{"formula": "(100) orthorhombic SrBi2Ta2O9 surface", "sg": "#36", "xc": "r²SCAN", "γ_surf [J/m^2]": 0.9}
{"formula": "CuGa15Bi8P8 (copper gallium bismuth phosphide)", "sg": "#5", "case": "(22-1)-oriented surface", "xc": "r2SCAN+rVV10", "γ_surf [J/m^2]": 0.7}
{"formula": "Sr16Ru15O48 (strontium ruthenium oxide)", "sg": "#2", "case": "(102)-oriented surface", "xc": "r²SCAN", "γ_surf [J/m^2]": 1.2}
{"formula": "KGa3Ge (potassium gallium germanide)", "sg": "#107", "case": "(103)-oriented surface", "xc": "r2SCAN+rVV10", "γ_surf [J/m^2]": 0.8}
{"formula": "MgZn2Se3 (magnesium zinc selenide)", "sg": "#9", "case": "(010)-oriented surface", "xc": "r²SCAN", "γ_surf [J/m^2]": 0.5}
{"formula": "Th-Fe-Co compound ThFeCo4", "sg": "#187", "case": "(21-31)-oriented surface", "xc": "r²SCAN", "γ_surf [J/m^2]": 2.0}
{"formula": "Ti3B2 (titanium boride)", "sg": "#127", "case": "(201)-oriented surface", "xc": "GGA-PBEsol", "γ_surf [J/m^2]": 2.6}
{"formula": "Pt5B2 (platinum boride)", "sg": "#15", "case": "(100)-oriented surface", "xc": "r2SCAN+rVV10", "γ_surf [J/m^2]": 1.8}
{"formula": "Ti5VC4", "sg": "C2/m", "case": "(100) surface", "xc": "r²SCAN", "γ_surf [J/m^2]": 1.8}
{"formula": "BaIr2O6 (barium iridium oxide)", "sg": "#146", "case": "(02-21)-oriented surface", "xc": "r²SCAN", "γ_surf [J/m^2]": 0.9}
{"formula": "Co4Ga3Ge", "sg": "R3", "case": "(10-11) surface", "xc": "r²SCAN", "γ_surf [J/m^2]": 1.6}
{"formula": "(11-1) KHS2O7 surface", "sg": "#14", "xc": "r²SCAN", "γ_surf [J/m^2]": 0.1}